Calculated properties

| formula | space group | system | theory | remark | result |
|---|---|---|---|---|---|
| Al$_{4}$CuNi$_{2}$ | I4/mmm, no. 139 | - | r2SCAN | - | ρ$_{calc}$ 5.093 g/cc; mean nearest-neighbour distance 2.482 Å; a-axis length 5.756 Å; unit cell dimension c 5.684 Å; ⟨d$_{NN}$⟩ (Al site, 12-fold coordination) 2.674 Å |
| MoPd4 | R-3m | -0.75% biaxial strain in the (0001) plane | TM | - | DOS within ~0.2 eV of E$_{F}$ 1.298 states/eV per atom; E(ε) − E(0) 2.525 meV/atom; average of the two in-plane principal stresses (tension taken as positive) -3.526 GPa |
| MgRh3B | Amm2 | - | MACE-MPA-0 (machine-learned potential) | - | lowest Γ-point phonon frequency excluding acoustic modes (imaginary reported as negative) 86.92 1/cm |
| AlNi$_{2}$Mo | P4/mmm, no. 123 | - | BEEF-vdW | - | DOS within ~0.2 eV of E$_{F}$ 0.882 states/eV per atom |
| In$_{2}$CdSiAsP$_{3}$ | Cm, no. 8 | - | r2SCAN+rVV10 | - | cell volume per atom 23.8 Å³/atom |
| Ca2BiI | R-3m | - | LDA | - | cell volume per atom 32.6 Å³/atom |
| Be3Zn2Se5 | R3m | - | PBEsol | - | static dielectric constant ε$_{0}$ 8.8 |
| SnCrO$_{2}$ | P6$_{3}$/mmc, no. 194 | +1.5% (11-20) biaxial strain | PBEsol | without LO-TO splitting | highest Γ-point phonon frequency 524 1/cm |
| BiFe$_{4}$As | Imma, no. 74 | - | LDA | - | net magnetic moment μ 1.71 Bohr magnetons per atom |
| Zn$_{2}$MgS$_{2}$Se | P3m1, no. 156 | -0.5% (0001) biaxial strain | PBEsol | - | a-axis length 3.900 Å; unit cell dimension c 9.677 Å; ρ$_{calc}$ 3.884 g/cc; mean nearest-neighbour distance 2.352 Å; minimum distance from Se to its nearest neighbors 2.422 Å; maximum first-shell Se–neighbour separation r$_{max}$ 2.574 Å |
| rock salt ZrN | Fm-3m, no. 225 | -3% (111) biaxial strain | PET-OMat-S (machine-learned potential) | - | E(ε) − E(0) 28.15 meV/atom; average of the two in-plane principal stresses (tension taken as positive) -13.01 GPa |
| AlB$_{4}$N$_{5}$ | Imm2, no. 44 | - | r2SCAN | - | a-axis length 2.657 Å; b-axis lattice constant 13.40 Å; unit cell dimension c 3.770 Å; ρ$_{calc}$ 3.470 g/cc; mean nearest-neighbour distance 1.593 Å; minimum distance from Al to its nearest neighbors 1.783 Å |